DFT results

| Compound | Symmetry | System | Theory | Remark | Minimum Br-Al distance [Å] | Minimum Br-Ir distance [Å] | Br offset from the nearest ideal Al position [Å] | Br jump distance [Å] |
|---|---|---|---|---|---|---|---|---|
| AlIr | #221 | bromine diffusing interstitially, rate-limiting transition state for 3D diffusion, Br with 4 Al and 2 Ir neighbors | r2SCAN | the real crystal is probably full of vacancies, unlike this ideal one | 2.16 | 2.22 | 1.58 | 1.37 |